Simulation summary

| formula | symmetry | system | method | theoretical E_gap [eV] | experiment |
|---|---|---|---|---|---|
| PbSc4Te7 | P-3m1 | - | DFT (LDA) | 0.4 | - |
| ScGaS3 | #156 | under 0.5 GPa | GW (G₀W₀@PBEsol) | 2.4 | - |
| ordered BaZr0.5Hf0.5O3 | #123 | at the lattice parameters of Ba2ZrTiO6 | DFT (PBE) | 3.4 | - |
| rock-salt RbF | Fm-3m | - | DFT (PBEsol) | 5.7 | band gap 10.0 eV (cubic NaCl) |
| Mg3Y2As4 | #215 | (001)-plane biaxial strain: +1.5% | DFT (PBE) | 1.3 | - |
| YAl5N6 | #155 | - | PBE0 | 4.0 | - |
| rocksalt KCl | #225 | - | DFT (LDA) | 5.1 | band gap 8.7 eV |
| Hf3SnO8 | #115 | - | HSE06@PBE | 4.2 | - |